First-principles data

DFT-r2SCAN gives MnVO3 (space group R-3, No. 148) a largest site-resolved magnetic moment of 3.92 Bohr magnetons and a magnetic polarization J of 0.00 T.
r2SCAN+rVV10 predicts that CaBiBr2 (space group P-3m1) has an enthalpy of formation of -1.7 eV per atom.
r2SCAN+U predicts that BiCo2F9 (space group C2, No. 5) has a V/N of 14 Å³/atom.
DFT-r2SCAN predicts that YFe2O4 (space group R-3m) has a V/N of 12 Å³/atom.
DFT-r2SCAN gives ScHfIr6B2 (space group P4/mmm, No. 123) a bulk elastic modulus of 265 GPa.
DFT-r2SCAN predicts that LuFeSi (space group Pnma, No. 62) has a magnetization M of 0.0 μ_B/atom.
DFT-r2SCAN gives Rb2TlInH4 (space group C2/m, No. 12) an enthalpy of formation of -0.2 eV per atom.
DFT-r2SCAN predicts that TcIrAl2 (space group Fm-3m, No. 225) has a V/N of 14 Å³/atom.
DFT-r2SCAN predicts that MnNb4N5 (space group Pmm2, No. 25) has an enthalpy of formation of -1.2 eV per atom.
r2SCAN linear response predicts that Sr2ReTcO6 (space group I4/m, No. 87) (transition: Curie) has a Curie-Weiss temperature from linear response of -1058 K and a magnon band width W_mag (linear-response method) of 310 meV.
r2SCAN+U gives Ba2CoTi2O7 (space group P-421m) an enthalpy of formation of -3.0 eV per atom.
DFT-r2SCAN predicts that Rb2RhF6 (space group P-3m1) has a ΔE for F2 release of 4.32 eV per molecule and a mass loss as F2 in the first decomposition step of 4.9 %.
DFT-r2SCAN gives Cu3Ni2O5 (space group P1, No. 1) a magnetization M of 0.0 μ_B/atom.
r2SCAN, harmonic gives RbBF4 (space group I-4, No. 82) a min ω_opt(Γ) (r2SCAN, < 0 if imaginary) of 72 1/cm, a highest zone-centre mode frequency from r²SCAN, neglecting LO–TO splitting of 1050 1/cm, a min. cell-doubling phonon freq. (r2SCAN, imaginary as negative) of 7 1/cm, a most negative vibrational frequency with the r2SCAN meta-GGA (0 if all frequencies are real) of 0 1/cm, a maximum phonon wavenumber at the r2SCAN level of 1144 1/cm and an average phonon frequency ⟨ω⟩ calculated with r2SCAN of 391 1/cm.
DFT-r2SCAN gives β-MgAgSb (space group P4/nmm) a density of 6.33 g cm⁻³, a ΔE vs. competing phases of 46 meV per atom, a cohesive energy of the solid of 2.62 eV per atom and a density of states at the Fermi energy of 0.10 per eV per atom.
DFT-HSE06 predicts that PbPtCl6 (space group R-3m, No. 166) has a theoretical VBM–CBM gap of 2.6 eV.
DFT-r2SCAN gives La2MnH6 (space group Fm-3m, No. 225) a V/N of 11 Å³/atom.
DFT-r2SCAN predicts that ScPS (space group P4/nmm, No. 129) has a theoretical VBM–CBM gap of 0.0 eV.
r2SCAN+U gives Mn2GeO4 (space group I-42d) a V/N of 13 Å³/atom.
DFT-r2SCAN predicts that ordered K0.4Na0.6CdOF (space group Pmm2, No. 25) has a magnetization M of 0.0 μ_B/atom.
B3LYP gives Mn2VO6 (space group P42/mnm) a theoretical direct band gap of 2.48 eV and a density of 4.98 g cm⁻³.
r2SCAN+U predicts that Co2U5O12 (space group P-1, No. 2) (remark: the magnetic order is undecided) has a largest site-resolved magnetic moment of 2.58 Bohr magnetons, a magnetic polarization J of 0.00 T and an energy of the lowest non-ferromagnetic order relative to the ferromagnetic state of -1 meV per magnetic atom.
r2SCAN, from the Fermi surface gives Co2AlSi2 (space group P3m1, No. 156) a direction-averaged plasma frequency of 4.58 eV.
As measured, K0.5Bi0.5TiO3 (alloy, tetragonal, P4mm) has a density of 5.77 g/cm³ (ceramic, 298 K, X-ray density, powder XRD Rietveld). DFT-r2SCAN predicts that KBiTi2O6 (space group Amm2, No. 38) has a density of 5.92 g cm⁻³ and a cohesive energy of the solid of 5.62 eV per atom.
DFT-PBE predicts that Pd3Pt3Ga2Si (space group P-62m, No. 189) has a bulk elastic modulus of 175 GPa.
r2SCAN+rVV10 gives Cs2CdIBr3 (space group Cc) an enthalpy of formation of -1.6 eV per atom.
r2SCAN+rVV10 predicts that Li4NbSe2Cl3 (space group P6_3/mmc, No. 194) has a density of 3.78 g cm⁻³, a ΔE vs. competing phases of 4 meV per atom and a cohesive energy of the solid of 4.03 eV per atom.
r2SCAN+U predicts that LiCo2MnO4 (space group P-1, No. 2) has a V/N of 9 Å³/atom.
DFT-r2SCAN gives MnCrVSe3 (space group Cc) a theoretical VBM–CBM gap of 0.2 eV.
r2SCANh gives tuite (Ca3(PO4)2) a theoretical VBM–CBM gap of 7.3 eV.
DFT-HSE06 gives Pb2S3 (space group Pnma) a theoretical direct band gap of 0.65 eV.
r2SCAN+rVV10 gives Be4OI6 (space group R3, No. 146) an enthalpy of formation of -0.9 eV per atom.